Computed values

At the PBEsol level, Pd2Pt2CoNi (P2_1/m, no. 11) (superlattice with 2/2 periodicity) shows a ρ of 14.80 g cm⁻³, a mean NN distance of 2.581 Å, a unit cell dimension a of 5.392 Å, a lattice constant b of 2.695 Å, a lattice parameter c of 22.25 Å and an interaxial angle β in the conventional cell of 90.00 degrees.